DFT results

| Formula | Space group | Case | Theory | Remark | Defect formation energy [eV] |
|---|---|---|---|---|---|
| TaSnS3Se | P3m1 | neutral Se vacancy, 24-atom cell, from the pure elements | DFT (LDA) | doubtful: it includes the strain energy of another functional's geometry | 2.40 |
| InPdPt | C2/m, no. 12 | neutral antisite platinum on the palladium sublattice (Pt_Pd), 36-atom cell, μ_i = μ_i(pure element) | vdW-DF | doubtful: it includes the strain energy of another functional's geometry | 0.19 |
| Al2Zn4Ca | I4/mmm, no. 139 | neutral nitrogen interstitial defect (N_i), 28-atom cell, μ_i = μ_i(pure element) | MS-PBEl | doubtful: it includes the strain energy of another functional's geometry | 0.20 |
| Ni4AuGa3 | P4/mmm | neutral Au-on-Ga antisite (site 1 of 3), 32-atom cell, from the pure elements | hybrid DFT (HSE06) | doubtful: it includes the strain energy of another functional's geometry | 1.20 |
| GaInTe3 | P1, no. 1 | neutral antisite gallium on the indium sublattice (Ga_In), 30-atom cell, μ_i = μ_i(pure element) | DFT (r2SCAN) | - | 0.15 |
| Ga6Ni2Co | P-3m1, no. 164 | neutral helium interstitial defect (He_i), 36-atom cell, μ_i = μ_i(pure element) | DFT (PBEsol) | doubtful: the cell's symmetry or starting geometry may have kept it from a lower structure | 3.29 |
| ordered In0.6Al0.4As | C2/m, no. 12 | neutral indium-site vacancy (V_In) (site 2 of 2), 30-atom cell, μ_i = μ_i(pure element) | hybrid DFT (HSE06) | doubtful: it includes the strain energy of another functional's geometry | 1.58 |
| Hg2SeTe | R3m | neutral Se interstitial, 32-atom cell, from the pure elements | TM | doubtful: it includes the strain energy of another functional's geometry | 0.01 |
| Al2WTa5C4 | P-3m1, no. 164 | neutral antisite tantalum on the aluminum sublattice (Ta_Al), 48-atom cell, μ_i = μ_i(pure element) | DFT (r2SCAN) | - | 0.81 |
| Sn12AuPd6 | R-3, no. 148 | neutral antisite gold on the tin sublattice (Au_Sn) (4-fold site), 38-atom cell, μ_i = μ_i(pure element) | hybrid DFT (HSE06) | doubtful: it includes the strain energy of another functional's geometry | 0.31 |
| Ga4PtIr3Sr2 | P-4m2, no. 115 | neutral native platinum interstitial (Pt_i), 30-atom cell, μ_i = μ_i(pure element) | DFT (r2SCAN) | - | 1.45 |
| InCa3Na3P4 | P63mc, no. 186 | neutral phosphorus-site vacancy (V_P) (4-fold site), 44-atom cell, μ_i = μ_i(pure element) | r2SCAN+D4 | - | 3.47 |